Simulation summary

formula	system	method	remark	result
amorphous InGaZnO4	O atom (bonded to 1 In, 1 Ga and 2 Zn; 3.23 Å from the defect) at interstitial H (charge +1; as a hydroxyl; nearest metals Ga at 2.4 Å, Zn at 2.5 Å, Zn at 2.7 Å, Zn at 2.8 Å and Ga at 2.9 Å)	HSE06 on r2SCAN geometries	such values missed their lab check; a learned potential made the glass; includes a lasting rearrangement of the glass	nuclear quadrupole coupling constant C_Q of ¹⁷O -3.28 MHz
amorphous In-Ga-Zn oxide (In:Ga:Zn = 2:3:1)	O atom (bonded to 2 Ga and 1 Zn at 1.83 to 2.06 Å), defect-free, quenched sample 1	HSE06 on r2SCAN geometries	such values missed their lab check; a learned potential made the glass	nuclear quadrupole coupling constant C_Q of ¹⁷O 5.79 MHz
amorphous In-Ga-Zn oxide (In:Ga:Zn = 2:1:1)	O atom (bonded to 3 In and 1 Zn; 3.37 Å from the defect) at an O vacancy (charge +2; the missing O was bonded to 1 In and 2 Ga; nearest metals Ga at 2.3 Å, In at 2.5 Å, Ga at 2.6 Å, In at 3.1 Å and In at 3.6 Å)	HSE06 on r2SCAN geometries	such values missed their lab check; a learned potential made the glass	nuclear quadrupole coupling constant C_Q of ¹⁷O -3.76 MHz
amorphous In-Ga-Zn-O (In:Ga:Zn = 4:2:3)	O atom (bonded to 2 In and 2 Zn at 2.09 to 2.14 Å), pristine structure from quench run 2	LAK on r2SCAN geometries	such values missed their lab check; a learned potential made the glass	nuclear quadrupole coupling constant C_Q of ¹⁷O 2.10 MHz
amorphous In-Ga-Zn oxide (In:Ga:Zn = 2:2:1)	O atom (bonded to 2 In and 1 Ga at 1.87 to 2.09 Å), defect-free, quenched sample 6	r2SCAN with semicore states	such values missed their lab check; a learned potential made the glass	nuclear quadrupole coupling constant C_Q of ¹⁷O 3.76 MHz
amorphous In-Ga-Zn oxide (In:Ga:Zn = 5:1:6)	O atom (bonded to 2 In and 2 Zn; 2.92 Å from the defect) at an O vacancy holding two H (charge +2; as one H on metal and a hydroxyl; the missing O was bonded to 1 In and 3 Zn; nearest metals Zn at 1.8 Å, In at 2.0 Å, Zn at 2.4 Å, Zn at 2.4 Å and In at 3.6 Å)	LAK on r2SCAN geometries	such values missed their lab check; a learned potential made the glass; includes a lasting rearrangement of the glass; the sign means little, as η is near 1	nuclear quadrupole coupling constant C_Q of ¹⁷O 1.46 MHz
amorphous indium-zinc oxide (1:3 In:Zn)	O atom (bonded to 1 In and 3 Zn; 2.70 Å from the defect) at interstitial H (charge -1; as a hydroxyl; nearest metals Zn at 2.4 Å, Zn at 2.5 Å, Zn at 2.6 Å, Zn at 2.6 Å and Zn at 2.7 Å)	r²SCAN	such values missed their lab check; a learned potential made the glass; it may ionize in a larger cell; metals trap two of the electrons, and in HSE06 such forms are almost never as stable as charge +1	nuclear quadrupole coupling constant C_Q of ¹⁷O -1.62 MHz; quadrupolar asymmetry parameter ηQ 0.41
amorphous indium-gallium oxide (3:1 In:Ga)	O atom (bonded to 3 In; to 4 In without the defect; 1.80 Å from the defect) at interstitial H (charge +1; as a hydroxyl; nearest metals In at 2.7 Å, In at 2.8 Å, In at 2.8 Å, In at 3.0 Å and In at 3.0 Å)	r²SCAN	such values missed their lab check; a learned potential made the glass; includes a lasting rearrangement of the glass	nuclear quadrupole coupling constant C_Q of ¹⁷O 4.64 MHz; quadrupolar asymmetry parameter ηQ 0.47
amorphous In-Ga-Zn-O (In:Ga:Zn = 2:1:2)	O atom (bonded to 2 In, 1 Ga and 1 Zn at 1.86 to 2.38 Å), pristine structure from quench run 1	r²SCAN	such values missed their lab check; a learned potential made the glass; the sign means little, as η is near 1	nuclear quadrupole coupling constant C_Q of ¹⁷O 2.40 MHz; quadrupolar asymmetry parameter ηQ 0.95